Q: What does r2SCAN give for orthorhombic potassium titanium hafnium oxide KTiHf<sub>2</sub>O<sub>6</sub> in Amm2, no. 38?
A: The average volume per atom is 13.6 Å^3/atom.

Q: What does SevenNet-l3i5 (machine-learned potential) give for orthorhombic ordered Na<sub>0.5</sub>Li<sub>0.5</sub>FeF<sub>3</sub> in Amm2, no. 38 (-1% uniaxial deformation along [100]) (remark: doubtful: it relaxed to a cell whose proportions differ from the given one's by over 8%)?
A: The average volume per atom is 11.9 Å^3/atom.